Computed values

When a vanadium interstitial in silicon (charge 0, spin 5/2, about Td symmetry, nucleus: Si with 4 Si at 2.35 to 2.36 Å, 4.51 Å from the atom with the most spin, mean of 12 alike) is calculated with HSE06 hybrid DFT (remark: the ground state is unsure; the isotropic part lacks core polarization), the smallest-magnitude principal value of the ²⁹Si hyperfine tensor is -4.09 MHz, the ²⁹Si principal hyperfine coupling constant (intermediate in magnitude) is -4.09 MHz and the ²⁹Si HF tensor principal value Aii (largest in magnitude) is -4.31 MHz.